| Compound | Space group | System | lab value | Method | Heat of formation [eV/atom] |
|---|---|---|---|---|---|
| SrPt3Al2 | P6/mmm | - | - | DFT-r2SCAN | -1.1 |
| ordered In0.5Al0.5S | C2/c | - | - | r2SCAN+rVV10 | -0.9 |
| NiCr2O7 | P-1 | - | - | r2SCAN+U | -1.5 |
| NaCo4As12 | Im-3 | - | - | DFT-r2SCAN | -0.3 |
| CsThAgPo3 | Cmmm | - | - | r2SCAN+rVV10 | -1.0 |
| NaSnGe4N7 | P31c | spin-paired calculation | - | DFT-r2SCAN | -0.1 |
| AgZn2AlTe4 | I-42m | - | - | HSEsol | -0.5 |
| Li2Ti7N8 | P-3m1 | - | - | DFT-r2SCAN | -1.7 |
| Zr5TlB8Bi | P3m1 | - | - | r2SCAN+rVV10 | -0.9 |
| InAl2Sb3 | C222 | - | - | r2SCAN+rVV10 | -0.2 |
| NaGdCd10O8S4 | P1 | - | - | DFT-r2SCAN | -1.3 |
| Li2ZrO3 | Fddd | - | Li2ZrO3 (C2/c): formation enthalpy = -1760.2 kJ/mol (298.15 K) | PBE0 | -2.8 |
| LaMgSiPS6 | R3 | - | - | DFT-r2SCAN | -1.2 |
| CrSe2 | C2/m | - | - | DFT-r2SCAN | -0.6 |
| La7Cu6RhO21 | R-3 | - | - | DFT-r2SCAN | -2.3 |
| LiIrO4 | Cmmm | - | - | DFT-r2SCAN | -1.0 |